First-principles data

| Formula | Symmetry | System | Functional | Remark | Result |
|---|---|---|---|---|---|
| K2NaP | F-43m | - | r²SCAN | - | calculated bandgap energy 1.55 eV |
| MnCd3O4 | Pmmm, #47 | cell parameters taken from MgCd3O4 | MACE-MPA-0 (machine-learned potential) | without LO-TO splitting | highest Γ-point phonon frequency 440 cm⁻¹ |